Computed values

transition-state theory on r²SCAN+rVV10 gives the reaction Si-H + H2O → Si-OH + H2 of one molecule with one Si-H bond in a-SiCN:H with 39 at.% H (modeled as Si36N22C28H54) (Si–H 1.49 Å, one bond taken as typical, target Si bearing 1 H, 1 N and 2 C, outgoing H linked to 1 Si) (remark: not checked against measurements; the glass is a bond-switching model; no tunnelling or back reaction) a log10 of the prefactor in s⁻¹ (including the zero-point term, 25 °C) of 13.8, a log10 of the rate constant in s⁻¹ (once the molecule is beside the bond, 400 °C) of -3.1, a log10 of the rate per bond in s⁻¹ (in equilibrium with the gas at 1 bar, 400 °C) of -5.8, a log10 of the prefactor in s⁻¹ (including the zero-point term, 400 °C) of 12.8, a log10 of the rate constant in s⁻¹ (once the molecule is beside the bond, 900 °C) of 3.3 and a log10 of the rate per bond in s⁻¹ (in equilibrium with the gas at 1 bar, 900 °C) of -1.1.